DFT results

Task: estimate the PBEsol result for Y substituting for W in hP12-WB2 in P63/mmc (6.25% Y).
Answer: DOS within ~0.4 eV of E_F 0.262 states/eV per atom

Q: What does PBEsol give for the point defect W_{Zr} (site 1 of 3) in Zr5Ti3N8 in P4/mmm, tetragonal (20% W)?
A: The DOS within ~0.4 eV of E_F is 0.412 states/eV per atom.

Q: What does HISS give for the point defect P_{N} (site 3 of 3) in Ti2HfCN2 in P-3m1, trigonal (1 in 16)?
A: The DOS within ~0.4 eV of E_F is 0.258 states/eV per atom.

Task: estimate the HSE12 result for the point defect Mo_{Ti} in C11b Ti2Pd (1 in 18) (remark: doubtful: it relaxed to a cell whose proportions differ from the given one's by over 8%).
Answer: DOS within ~0.4 eV of E_F 0.436 states/eV per atom